amorphous Si–B–O (24.3 at.% Si, 10.9 at.% B and 64.9 at.% O)
functional: r2SCAN meta-GGA
remark: a learned potential made the glass
ε(0): 3.66

amorphous Si–Al–O–N (34.8 at.% Si, 7.6 at.% Al, 10.4 at.% O and 47.2 at.% N)
functional: r2SCAN with HSE06's shift
remark: a learned potential made the glass
calculated Tauc gap energy E_T: 4.76 eV
n(633 nm): 1.970